{"compound": "gray selenium (Se)", "system": "under biaxial strain of +1.6% in the (10-10) plane, other dimensions fixed", "method": "PBE+D3(BJ)", "E_strained − E_unstrained [meV per atom]": 2.557, "half-trace of the in-plane stress tensor (compression negative) [GPa]": 1.440}